adatom of H on free-standing monolayer WSe2 (2H) under 2% biaxial compression / hybrid DFT (HSE06) / stable charge state at midgap Fermi level: 0.00 e / maximum stable defect charge q_max: 1 e / most negative stable charge state: -1 e
bilayer of α-In2Se3-type Al2Te3 (fourfold side down) in AbBcA CaAbC stacking, stacking order: bottom → top, anions: uppercase / r²SCAN+rVV10 (remark: rough, as the gap is nearly or fully closed) / spacing of the atomic planes bounding the van der Waals gap: 3.590 Å / interlayer shear mode of rigid layers: 10.7 cm⁻¹ / rigid-layer LBM frequency: 20.5 cm⁻¹
BN (boron nitride), N primary knock-on atom (PKA), hexagonal BN structure, atom with 3 B neighbours, 192 atoms at 0 K, lattice from r2SCAN+rVV10, recoil direction [0.76 -1 0.24 -0.22] (24° from a bond), passing 0.6 Å from the B atom 1.3 Å along the path / r²SCAN molecular dynamics (remark: not checked against measurements) / E_d (any lasting lattice damage): 31.1 eV / threshold displacement energy for Frenkel pair formation (not necessarily involving the struck atom): 31.1 eV
O2 adsorbed on bare monoclinic ZrO2(001), coverage 0.93 per nm², intact / HSE06-D3//r²SCAN+rVV10 (remark: not checked against measurements; the surface is metastable, as it has a lower form) / adsorption energy, defined as E(adsorbate/surface) − E(surface) − E(free adsorbate): -0.17 eV